Simulation summary

According to PBE+D3(BJ), monoclinic ordered Hf0.5Ti0.5S2 (P2/m, no. 10) has a shortest Ti–X distance (X in the first shell) of 2.433 Å and a longest Ti bond length in the first coordination shell of 2.439 Å. According to PBE+D3(BJ), monoclinic Hf2TiSnS8 (Cm, no. 8) has a shortest Ti–X distance (X in the first shell) of 2.384 Å and a longest Ti bond length in the first coordination shell of 2.528 Å. At the PBEsol level, monoclinic Hf2ZrTi3N6 (Cm, no. 8) shows a shortest Ti–X distance (X in the first shell) of 2.053 Å and a longest Ti bond length in the first coordination shell of 2.297 Å. At the r2SCAN+D3(BJ) level, TiBr4 (C2/c) shows a shortest Ti–X distance (X in the first shell) of 2.343 Å and a longest Ti bond length in the first coordination shell of 2.726 Å. According to r2SCAN+D3(BJ), orthorhombic TiOCl (Pmmn, no. 59) (biaxial ε∥ = +3%, (001) plane) (remark: doubtful) has a shortest Ti–X distance (X in the first shell) of 2.024 Å. According to PBEsol, TiSn2Si3O12 (P2) has a shortest Ti–X distance (X in the first shell) of 1.796 Å and a longest Ti bond length in the first coordination shell of 1.806 Å. At the PBEsol level, monoclinic ordered Hf0.5Ti0.5Si (P21/m, no. 11) shows a shortest Ti–X distance (X in the first shell) of 2.578 Å and a longest Ti bond length in the first coordination shell of 2.814 Å. According to PBEsol, TiO2(B) (C2/m) has a shortest Ti–X distance (X in the first shell) of 1.768 Å and a longest Ti bond length in the first coordination shell of 2.121 Å.